Simulation summary

CS2 in Pbcn, at 2 GPa by HSE06+D3 => V/N 23.2 Å³ per atom
Ti-Fe-Al compound Ti2Fe3Al in P4/mmm, no. 123, +1% axial strain in the [001] direction by rMS-RPBEl => density of electronic states g(E) within roughly 0.2 eV on either side of the Fermi level 0.707 states/eV per atom, strain energy per atom 0.858 meV/atom, uniaxial stress σ (positive in tension) 2.912 GPa
CoPt3 in Cmmm by GGA-PBEsol => density of electronic states g(E) within roughly 0.2 eV on either side of the Fermi level 1.297 states/eV per atom, mean Fermi velocity ⟨v_F⟩ 3.357 10⁵ m/s, spin polarization near the Fermi level -46.98 %, modulus of rigidity (Hill average) 109.4 GPa, Young's modulus E in the Hill approximation 289.2 GPa, maximum atom-resolved spin moment 1.988 Bohr magnetons; vs measured: CoPt3 (Cu3Au type, Pm-3m): ordered moment 1.64 μB (for Co, atomically ordered)
Sr2Zn4GeSi3 in P-4m2, no. 115, +2% (001) biaxial strain, out-of-plane dimension fixed by r²SCAN => mean distance to the closest neighbouring atom 2.690 Å, minimum first-shell distance around Ge 2.607 Å, d_max from Ge to its first coordination shell 2.607 Å
CdCuTiSe4 in I-4 by PET-MAD-S 1.6 (machine-learned potential) => formation energy per atom -0.65 eV per atom
Lu3Cu3SeS5 in P31m, no. 157, [1-100], [11-20] shear strain component = +3% by HSE (remark: doubtful: the k-points may have missed a band edge, or a crossing of bands) => theoretical E_g 2.44 eV
YNiSb (yttrium nickel antimonide) in F-43m, no. 216, +1.6% (001) biaxial strain, out-of-plane dimension fixed by HSE => theoretical direct band gap 1.420 eV
KRb3Li4Te4 in Fmm2 by PET-OMat-S+D3(BJ) (machine-learned potential) => V/N 30.2 Å³ per atom
Al7As3Sb4 in R3m by r²SCAN => electron effective mass 0.18 m_e
Ru-Ir compound Ru4Ir5 in I4/mmm, no. 139 by SevenNet-l3i5 (machine-learned potential) => min. optical phonon freq. at Γ (imag. as negative) 85.98 cm^-1
Ni8N in Fm-3m by LAK => total magnetic moment per atom 0.56 Bohr magnetons per atom
AgCuSnTe3 (silver copper tin telluride) in P21/m, no. 11 by OFR2 => density of electronic states g(E) within roughly 0.4 eV on either side of the Fermi level 0.458 states/eV per atom
V7Fe in I4/mmm by r²SCAN => V/N 12.7 Å³ per atom
KFeF6 (potassium iron fluoride) in R-3, no. 148 by r2SCAN+SOC => maximum atom-resolved spin moment 2.509 Bohr magnetons, highest atom-resolved orbital moment m_L in absolute value 0.002 Bohr magnetons
PdCu4Sn in F-43m by GGA-PBEsol => V/N 13.5 Å³ per atom
RbLaNiO3 in C2/m by PBE+U => total magnetic moment per atom 0.00 Bohr magnetons per atom
InGa2AlAs4 (indium gallium aluminum arsenide) in I-4, no. 82 by MACE-MPA-0 (machine-learned potential) => V/N 25.1 Å³ per atom
Pb2ZnO3 in P-3m1 by GGA-PBEsol => min. optical phonon freq. at Γ (imag. as negative) -115.8 cm^-1
TmAuGe in P63mc by HISS => theoretical E_g 0.00 eV
La2Co2O5 (lanthanum cobalt oxide) in Pbam, no. 55 by HSE => total magnetic moment per atom 0.67 Bohr magnetons per atom
wadsleyite (dimagnesium silicate) in Imma, no. 74, pressurized to 20 GPa by HSE06+BSE => reflectance at 589 nm 6.995 %, n at 589 nm 1.719; vs measured: Mg2SiO4 (β, Imma) at ambient pressure: refractive index 1.702 (polycrystal, at 589 nm, mean index, very fine-grained pseudo-isotropic sample)
Co-Pd compound CoPd3 in P4/nmm, no. 129, at the lattice parameters of CoNi3 by r²SCAN => density of electronic states g(E) within roughly 0.2 eV on either side of the Fermi level 0.918 states/eV per atom, spin polarization near the Fermi level -25.70 %, maximum atom-resolved spin moment 1.841 Bohr magnetons; vs measured: unstrained CoPd3 (phase not stated): ordered moment 2 μB (for Co, neutron diffraction)
Mg2Cd4Se2S3Te in Cm, no. 8 by evGW@r2SCAN => theoretical E_g 2.45 eV
Ga4Al4P5As3 in P3m1, no. 156 by GGA-PBEsol => harmonic average of the effective mass of holes over crystal directions 0.279 m_e